compound	space group	theory	magnetization M [μ_B/atom]
Co4Ni3Pt	Pmma	r²SCAN	1.29
Co2ZnB	C2/m, No. 12	r²SCAN	0.00
CdPuF6	R-3m	r²SCAN+U	0.50
Hf3Ti4	P63/m, No. 176	r²SCAN	0.00
KLiPaTe3	Cmcm, No. 63	r²SCAN+rVV10	0.00
NaTlPaCl6	P-31c, No. 163	r²SCAN+rVV10	0.11
NbPd5As	P4/mmm	r²SCAN	0.07
LiAgNp2O2Te2	P-4m2, No. 115	r²SCAN	0.00